{"formula": "aqueous [RuF(OH)2(H2O)3]⁺/[RuF(OH)2(H2O)3] redox couple", "xc": "LC-ωPBE-D3(BJ)/SMD//B3LYP-D4 with no outer waters and a literature proton hydration energy", "remark": "the same calculation in ωB97M-V/SMD missed its lab check; the method's mean absolute error on like measurements is 0.44 V", "standard reduction potential vs SHE [V]": 0.73}
{"formula": "antiparallel bilayer of GaS on H-MoTe2 midway between AbA BaaB and AbA CbbC stacking", "case": "sites lettered from the bottom, anions in capitals, strained to a common lattice", "xc": "optB86b-vdW", "remark": "not checked against measurements", "electrostatic potential step (vacuum above minus below) [mV]": 6.1}
{"formula": "TiO2:Sc,Li (rutile, 2 Sc_Ti + 2 Li_i in 8 f.u.)", "case": "lowest arrangement found, stress-free, space group C2, the ideal rutile cell's axes a ≤ b", "xc": "DFT (PBEsol)", "remark": "the same calculation in r2SCAN+rVV10 missed its lab check; the cell is polar, so this may be a frozen ferroelectric's response; undoped rutile TiO2 comes out much too soft", "soft-mode frequency along a [cm-1]": 172, "soft-mode frequency along b [cm-1]": 197, "soft-mode frequency along c [cm-1]": 78, "soft-mode share of the ionic permittivity along a": 0.24, "soft-mode share of the ionic permittivity along b": 0.66, "soft-mode share of the ionic permittivity along c": 0.23}
{"formula": "SiO2(101) (α-cristobalite, OSiMe3: 2.4 nm⁻², OH: 2.4 nm⁻²)", "case": "O atom (in a molecule with no bond to the surface; bonded to H and C; accepting an H bond from O, donating an H bond to O) of intact adsorbed EtOH, coverage 0.61 per nm²", "xc": "r2SCAN on r2SCAN+rVV10 geometries", "remark": "one of several forms of this termination", "Bader charge of O (ground state) [e]": -1.23, "Bader charge of O (with the core hole, counting its charge) [e]": -0.74, "adsorbate's gain of Bader electrons with the core hole (which overstates the charge transfer)": 0.13}